Computed values

According to HSE06, ordered Si<sub>0.5</sub>Ge<sub>0.5</sub> in #38 has a lattice parameter a of 3.931 Å, a lattice constant b of 7.855 Å, a lattice constant c of 11.10 Å, a volumetric mass density of 3.906 g/cc, an average nearest-neighbor distance ⟨d<sub>NN</sub>⟩ of 2.394 Å and a distance from silicon to the closest atom in its first coordination shell of 2.378 Å.